Calculated properties

With DFT (PBEsol), we obtain for In4Sb3As [P-43m, no. 215] (remark: doubtful) a Voigt–Reuss–Hill shear modulus of 13.29 GPa, a Young's modulus (Voigt–Reuss–Hill average) of 36.32 GPa, a second-order elastic constant C11 of 59.48 GPa, a second-order elastic constant C12 of 38.09 GPa, a second-order elastic constant C44 of 15.37 GPa and a polycrystalline Poisson's ratio ν (Hill average) of 0.366.
With rSCAN, we obtain for a neutral Sn vacancy in SnGe2SeTe2 [P3m1, no. 156] (24-atom cell, chemical potentials of the pure elements) (remark: doubtful: it includes the strain energy of another functional's geometry) an E_f of 0.2 eV.
Calculations on a neutral W vacancy (next to 6 Te) in W2Mo2Se3Te5 [P3m1, no. 156] (36-atom supercell) with DFT (PBE) (remark: doubtful) yield a total magnetization of the cell of 0.236 μ_B and a highest spin moment of any atom of 0.035 μ_B.
Calculations on Cd3HgS4 [P-43m, no. 215] with DFT (PBE) yield a Voigt–Reuss–Hill shear modulus of 16.93 GPa, a Young's modulus (Voigt–Reuss–Hill average) of 46.56 GPa, a ΔH_mix relative to HgS (F-43m) and CdS (F-43m) of -1.120 meV per atom, a polycrystalline transverse sound velocity of 1.778 km/s and an elastic Debye temperature θD of 202.1 K.
Calculations on a P-on-S substitution (next to 3 Cr and 1 Cu) in CuCr4FeS8 [F-43m, no. 216] (doped with 12.5% phosphorus) with PBE+D2 (remark: not the ground state) yield a N(E) within ~0.4 eV of EF of 0.505 states/eV per atom, a spin polarization near the Fermi level of -5.89 %, a total magnetization of the cell of 13.71 μ_B and a highest spin moment of any atom of 2.777 μ_B.
With PBE+rVV10L, we obtain for a freestanding sheet of TaWS4 [Pmma, no. 51] (layer count 1) a vacuum work function of 5.8 eV.
With DFT (PBE), we obtain for PdNiSi2 (010) [P2_1/m, no. 11] (8.5 Å thick film) a N(E) within ~0.2 eV of EF of 0.411 states/eV per atom.
With DFT (PBE), we obtain for Hf2CrN3 (10-10) [P-3m1, no. 164] (11.0 Å thick film) a surface formation energy of 2.5 J m-2.
With DFT (LDA), we obtain for zinc blende boron monoarsenide (110) (5.1 Å thick film) (remark: doubtful: it includes the strain energy of another functional's geometry) a surface formation energy of 1.9 J m-2.
Calculations on tetragonal perovskite lead(II) titanate with PBEsol+U yield a computed largest spacing between adjacent energy levels near the Fermi level of 2.405 eV and a computed ε(lowest unoccupied) − ε(highest occupied) of 2.405 eV.
With HSE06@PBE, we obtain for the (110) surface of LiGaS2 [Pna21] (10.1 Å film) a conduction band minimum below the vacuum level of 3.0 eV.
With AM05, we obtain for Ni2InSb (100) [Pmn2_1, no. 31] (7.6 Å thick film) a N(E) within ~0.2 eV of EF of 0.553 states/eV per atom.
Calculations on a film, in (10-10) orientation, of nickel ditelluride (~10 Å thick, outermost Te replaced by P) with DFT (PBEsol) yield a N(E) within ~0.2 eV of EF of 0.496 states/eV per atom.
Calculations on a S-on-Te substitution (site 2 of 3) in tsumoite (bismuth monotelluride) (1 out of 18) with DFT (LDA) (remark: doubtful) yield a substitution energy E_sub of -0.1 eV.
Calculations on a Ni-on-In substitution in ZnInAlO4 [Imma, no. 74] (1 out of 4) with DFT (PBEsol) (remark: doubtful: the cell isn't fully relaxed) yield a substitution energy E_sub of 1.7 eV.
With r²SCAN+D3(BJ), we obtain for a freestanding sheet of Hf3Zr2S9Se [Cm, no. 8] (layer count 1) a conduction band minimum below the vacuum level of 5.2 eV.
With DFT (PBE), we obtain for a Zr-on-Hf substitution in TiHfNbC3 [P3m1, no. 156] (doped with 11.1% zirconium) a lattice parameter along the a axis of 3.181 Å, a lattice parameter c of 7.767 Å, an average of the 6 shortest interatomic distances from the doping site of 2.302 Å and an atomic volume change ΔΩ/Ω0 of 0.137 %.
With DFT (LDA), we obtain for a freestanding sheet of CdCl2-type nickelous chloride (2L) an energy of cleavage of 0.2 J m-2.
With DFT (PBE), we obtain for LiPt2Sn (10-10) [P6_3/mmc, no. 194] (3.9 Å thick film) a vacuum work function of 4.5 eV.
Calculations on the (100) surface of IrCoGeSi [P21] (14.1 Å film) with revPBE yield a vacuum work function of 4.5 eV.
With SevenNet-l3i5 (machine-learned potential), we obtain for La2AlGaO6 [R-3, no. 148] a Voigt–Reuss–Hill shear modulus of 79.24 GPa, a Young's modulus (Voigt–Reuss–Hill average) of 206.4 GPa, a largest normal-mode wavenumber at the simulation cell's Brillouin-zone center of 699.2 cm^-1 and a ΔH_mix relative to LaAlO3 (R-3c) and LaGaO3 (R-3c) of 5.234 meV per atom.
Calculations on a Cu-on-Ni substitution in Nb4NiSi [P4/mcc, no. 124] (1 out of 4) with RPBE yield a N(E) within ~0.4 eV of EF of 0.863 states/eV per atom.
Calculations on TiSn2Se6 [C2/m, no. 12] with DFT (LDA) (remark: doubtful: it includes the strain energy of another functional's geometry) yield a formation energy from the elements of -0.6 eV atom⁻¹.
Calculations on a neutral In vacancy (site 1 of 3) in In3GaO6 [R3] (40-atom cell) with DFT (PBE) yield a total magnetization of the cell of 3 μ_B and a highest spin moment of any atom of 0.429 μ_B.